DFT results

crystal	symmetry	system	theory	result
Ta4WRu3	I4/mmm	neutral W vacancy, 32-atom cell	DFT-HSE06	density of states within about 0.4 eV of the Fermi level 0.488 states/eV per atom
Ti2NbSb	P4/mmm	(110) surface, 9.7 Å film	r2SCAN+SOC	surface energy 1.43 J/m2